Calculated properties

* low-cristobalite SiO2 (101) facet terminated by single silanols at 4.9/nm², Co atom (in a molecule with no bond to the surface; bonded to 5 C and Co; one of 2 alike) of intact adsorbed dicobalt hexacarbonyl tert-butylacetylene, adsorbate coverage of 0.61 per nm²: r²SCAN ΔSCF on r²SCAN+rVV10 geometries (remark: not checked against measurements; less sure for a transition metal in a compound) core-level Co 2p3/2 binding-energy shift (relative to Co bonded to 5 C and Co in gaseous CCTBA) -0.34 eV, initial-state part of the Co 2p3/2 shift (relative to Co bonded to 5 C and Co in gaseous CCTBA) 0.21 eV, final-state (screening) part of the Co 2p3/2 shift (relative to Co bonded to 5 C and Co in gaseous CCTBA) -0.55 eV
* adsorbate-free NiAl(110), ordered monolayer of the sulfonic acid C12H26O3S (R-SO3H → RSO3* + ½ H2, R = dodecyl), surface density 4.33 molecules per nm², 1 in each cell: optB88-vdW on rev-vdW-DF2 geometries (remark: not checked against measurements) reaction energy per molecule (from the uncoated surface and the gas, negative if favourable) -3.35 eV
* A-La2O3, fluorine–nitrogen defect pair (F_{O}–N_{O}), charge -2, on the O site with 6 La at 2.73 Å and the O site with 4 La at 2.37 to 2.45 Å, atom: F with 6 La at 2.70 to 2.98 Å, 5 O at 2.96 to 3.10 Å and 1 N at 3.11 Å, part of the defect: HSE06 ΔSCF on r²SCAN geometries (remark: such values missed their lab check, which had only other elements; less sure, as charge may have moved towards the hole) core-level F 1s binding-energy shift (relative to F on O's site at charge +1) -0.55 eV
* wurtzite AlN (P63mc), Li on Al's site next to Li on Al's site, charge -1, spin 1/2, about C1 symmetry, nucleus: N with 1 N at 1.40 Å, 2 Al at 1.93 to 1.94 Å and 1 Li at 2.03 Å, 1.4 Å from the atom with the most spin: HSE06 (remark: the ground state is unsure) principal ¹⁴N hyperfine value (smallest in size) -4.06 MHz, principal ¹⁴N hyperfine value (middle in size) -4.58 MHz, principal ¹⁴N hyperfine value (largest in size) 55.2 MHz, core-polarization part of the isotropic ¹⁴N hyperfine coupling -19.3 MHz
* C diffusion along the coincidence interface of Ir(111) with two sheets of graphene, graphene strained by -0.5% and -0.5% to fit a 13:16 surface-cell match at 13.9° rotation: RPBE+D4 (remark: the same calculation in r2SCAN missed its lab check; an idealized interface) activation energy including any defect formation (along [-101]) 0.96 eV, activation energy including any defect formation (along [1-21]) 0.96 eV, activation energy in the easiest direction minus the bulk's -0.82 eV, activation energy in the easiest direction minus the bulk's, plus the segregation energy -3.03 eV
* elementary step CH3CH(CH3)OH* ⟶ CH3CH(CH2)OH* + H* on a Ru(0001) surface precovered with 2,3-dimethylbutadiene at 1.3 nm⁻², 1.59 nm² cell, dmbd: 2,3-dimethylbutadiene: rev-vdW-DF2 (remark: this method missed its lab check on clean surfaces' barriers) activation barrier from the adsorbed reactant 0.77 eV
* antipolar Pbca phase of HfO2 with In substituted on 6.25% of the cation sites and 1.56% of the O sites vacant for charge compensation, coherent with the (001) plane of the polar phase at 0% biaxial strain, in its own most stable orientation, one SQS supercell (Hf30In2O63): HSE06 on r²SCAN+rVV10 geometries (remark: not checked against measurements) energy relative to the polar Pca21 film -8.7 meV per formula unit
* a-InGaZnO (In:Ga:Zn = 2:3:1), H atom (of a hydroxyl; nearest O at 0.970 and 1.99 Å; its O has Zn at 1.96 Å (which has 4 O), Zn at 2.13 Å (5 O)) at interstitial H (charge -1; as a hydroxyl; nearest metals Zn at 2.3 Å, Zn at 2.4 Å, Ga at 2.5 Å, Ga at 2.6 Å and Zn at 2.7 Å): r2SCAN (remark: such values missed their lab check, which had only other elements; a learned potential made the glass; metals trap two of the electrons, and in HSE06 such forms are almost never as stable as charge +1) quadrupole coupling C_Q of ²H 0.282 MHz, field-gradient asymmetry η 0.05
* amorphous In-Ga-Zn oxide (In:Ga:Zn = 2:1:2), O atom (bonded to 1 Ga and 2 Zn; 1.93 Å from the defect) at an O vacancy (charge +2; the missing O was bonded to 1 In and 3 Zn; nearest metals Zn at 1.9 Å, Zn at 2.4 Å, Zn at 2.4 Å, In at 2.6 Å and Zn at 3.1 Å): LAK on r²SCAN geometries (remark: such values missed their lab check; a learned potential made the glass) quadrupole coupling C_Q of ¹⁷O 3.82 MHz
* loss of H⁺ from [Hg(HSO4)(H2O)5]⁺ to give [Hg(SO4)(H2O)5] in water, ligand, in any protonation state: sulfate: ωB97M-V/C-PCM//B3LYP-D4 with no outer waters and a literature proton hydration energy (remark: the same calculation in ωB97M-V/SMD missed its lab check) pKa at 25 °C -4.9
* 5-atom manganese nucleus on the clean MgO(100) surface, lowest-energy structure found, unreacted with the surface: PBEsol (remark: the same calculation in r2SCAN+rVV10 missed its lab check; a cluster changed between flat and heaped in this method) binding energy per atom against isolated adatoms (positive if bound) 1.22 eV, energy to detach one atom as an isolated adatom 1.91 eV, binding energy per atom against free atoms (positive if bound) 2.28 eV, energy to split into adsorbed clusters of 3 and 2 atoms 3.11 eV
* ZnO(0001) (wurtzite, hydroxylated, 5.6 bridging OH/nm²), surface O atom (bonded to H and Zn; accepting an H bond from N; 0.7 Å above the adsorbate-free surface's top heavy atom) beside the adsorbed product of the step OH* + N2H4 → NHNH2* + H2O, adsorbate coverage of 0.92 per nm²: r²SCAN+rVV10 (remark: the slab has an unscreened polarization field; the product may have lower forms) bond length O-H 0.96 Å, bond length O-Zn 1.92 Å, hydrogen-bond length from H to its acceptor (accepted from N) 1.81 Å
* gaseous Pt(CO)2(PH3), name: dicarbonyl(phosphine)platinum: binary-encounter-Bethe (BEB) theory on G0W0 levels//ωB97X-D3(BJ) (remark: not checked against measurements) total electron-impact ionization cross section at 70 eV 18.3 Å², total electron-impact ionization cross section at 100 eV 17.9 Å², total electron-impact ionization cross section at 200 eV 14.4 Å², total electron-impact ionization cross section at 500 eV 8.63 Å², total electron-impact ionization cross section at 1000 eV 5.27 Å²
* polar orthorhombic (Pca21) ZrO2 with Ca on 3.12% of the cation sites and W on 3.12% of the cation sites, σ = 0, Zr30CaWO64 SQS (one configuration), homogeneous P reversal through P4_2/nmc: HSE06 on r²SCAN+rVV10 geometries computed band gap (at the transition state) 4.18 eV
* Mo (Im-3m), Cu-Cu pair (Cu on Mo's site), periodic simulation cell of 108 sites: PBEsol on rescaled r²SCAN geometries (remark: not checked against measurements; only an order of magnitude, with no vibrational entropy) log10 of the equilibrium pairing constant (the pairs' concentration over the product of the lone atoms', all per host atom, in dilute solution at 100 °C) 3.5, log10 of the equilibrium pairing constant (the pairs' concentration over the product of the lone atoms', all per host atom, in dilute solution at 400 °C) 2.2
* sapphire (Al2O3), gallium–hydrogen defect pair (Ga_{Al}–H_{i}), μ_tot(q = -2) = 1 μB, μ_tot(q = -3) = 0 μB, q = -3 in a metastable atomic configuration: r²SCAN + one-dimensional multiphonon theory with HSE06 coupling (remark: the pair isn't bound at some charges; one charge would lose its carrier to a band; depends on where the coupling is taken; such values missed their lab check badly, and real capture can be far faster) direct multiphonon capture cross-section at 300 K (electron capture at charge -2) 2.6e-24 cm²
* reaction Al(N(CH3)2)(iPr-amd)* → Al(N(CH3)2)* + iPr-amd* on Al/Cu-terminated θ-CuAl2(101), iPr-amd: N,N'-diisopropylacetamidinate: rev-vdW-DF2 (remark: this method puts whole depositions too far uphill) reaction energy (each species adsorbed separately) 0.58 eV
* gaseous InF(OH), name: fluoro(hydroxo)indium: G0W0@ωB97X-D3(BJ)//ωB97X-D3(BJ) (remark: not checked against measurements) binding energy of occupied level 1 (counted from the highest, with levels of like energy grouped) 9.3 eV, binding energy of occupied level 2 (counted from the highest, with levels of like energy grouped) 11.6 eV, binding energy of occupied level 3 (counted from the highest, with levels of like energy grouped) 11.9 eV, binding energy of occupied level 4 (counted from the highest, with levels of like energy grouped) 13.2 eV, binding energy of occupied level 5 (counted from the highest, with levels of like energy grouped) 13.4 eV, binding energy of occupied level 6 (counted from the highest, with levels of like energy grouped) 13.9 eV
* β-Ga2O3 (C2/m), zirconium–vacancy defect pair (Zr_{Ga}–V_{O}), mean bond lengths 2.00 Å to the 6 O neighbours of the Ga site and 1.87 Å to the 3 Ga neighbours of the O site, net magnetization 0 μB at charge +1 and 1 μB at charge 0: r2SCAN (remark: the pair isn't bound at some charges; one charge would lose its carrier to a band; from an extrapolated curve; such values missed their lab check) relaxation energy (charge 0, from the geometry of charge +1) 1.30 eV, Huang Rhys factor (charge 0, from the geometry of charge +1) 44
* TaN (P-6m2), Cl trapped at a vacancy of Ta, Cl neighbouring 6 N and 7 Ta, vacancy creation included, Cl from HCl precursor giving off H2, Ta removed to its elemental phase: RPBE on rescaled r²SCAN geometries (remark: not checked against measurements) solution energy (without zero-point energy) 7.65 eV, solution energy (with zero-point energy from r2SCAN) 7.66 eV
* gas-phase formation of TiH4 and AlH2F from TiH3F and AlH3 via ligand exchange: r²SCAN-D4//ωB97X-D3(BJ) (remark: not checked against measurements) reaction enthalpy at 298 K 65.5 kJ/mol
* regular Si-Si bond + F, near the SiO2/Si0.75Ge0.25(001) interface (Si0.75Ge0.25 strained to Si), d_int = 1.5 Å (in Si0.75Ge0.25, from interface #1): r2SCAN (remark: one site in one model; shallow levels aren't counted; the passivant doesn't stay bonded at the defect; the defect moves or rebonds away from this site; its depth differs with its charge) stable charge with the Fermi level at the VBM of Si0.75Ge0.25 0.00 e, stable charge with the Fermi level at the CBM of Si0.75Ge0.25 -1 e
* single Mg atom adsorbed on Si(111) with a monolayer of F (one atop each top-layer Si atom): transition-state theory on rev-vdW-DF2 with r²SCAN+rVV10's prefactor (remark: the same calculation in r2SCAN+rVV10 missed its lab check on barriers; an idealized termination) rate per path of hopping in the easiest direction (25 °C) 1.5e+09 s⁻¹, rate per path of hopping in the easiest direction (100 °C) 7.3e+09 s⁻¹, rate per path of hopping in the easiest direction (250 °C) 4.6e+10 s⁻¹, rate per path of hopping in the easiest direction (400 °C) 1.3e+11 s⁻¹
* adsorbed CHCOH on Ir(100): RPBE//rev-vdW-DF2 (remark: the same calculation in rev-vdW-DF2 missed its lab check) adsorption energy (negative if bound) -3.50 eV, formation energy (against CH4(g), H2O(g) and H2(g)) 2.14 eV